DFT results

film of PdSb2 (100) on TbVO4 (110) | r2SCAN+rVV10 with HSE06 band edges (remark: this method failed a lab check: a barrier's change between two metals on one substrate; 4f levels left out) | barrier height ΦBn 0.47 eV | barrier height ΦBp 3.98 eV
Ni (001) on a CaF2 (110) substrate | r2SCAN+rVV10 with HSE06 band edges | barrier height ΦBn 4.07 eV
film of Co2Al9 (001) on InGaAs2 (100) [zincblende (110)] | r2SCAN+rVV10 with HSE06 band edges (remark: this method failed a lab check: a barrier's change between two metals on one substrate) | barrier height ΦBn 0.15 eV | barrier height ΦBp 0.41 eV
Ge (001) contacted by ScNi2Ga | r2SCAN with HSE06 band edges (remark: this method failed its lab check) | barrier height ΦBn 0.31 eV | barrier height ΦBp 0.34 eV
film of Mo (110) on Sr2GeSe4 (100) | r2SCAN+rVV10 with HSE06 band edges (remark: this method failed a lab check: a barrier's change between two metals on one substrate) | barrier height ΦBn 0.70 eV | barrier height ΦBp 1.94 eV
AlGaSb2 (001) contacted by Er3Si5 | r2SCAN with HSE06 band edges (remark: this method failed a lab check: a barrier's change between two contacts on one III–V crystal; this method failed a lab check: a barrier's change between two nitrides or other such compounds on Si or Ge; 4f levels left out) | barrier height ΦBn 0.37 eV | barrier height ΦBp 0.48 eV
Sb (0001) on a tetragonal zirconia-structured ZrO2 (001) substrate | r2SCAN+rVV10 with HSE06 band edges | barrier height ΦBn 1.19 eV
film of TiSb2 (110) on CuAlTe2 (001) | r2SCAN+rVV10 with HSE06 band edges (remark: this method failed a lab check: a barrier's change between two metals on one substrate) | barrier height ΦBn 1.35 eV | barrier height ΦBp 0.77 eV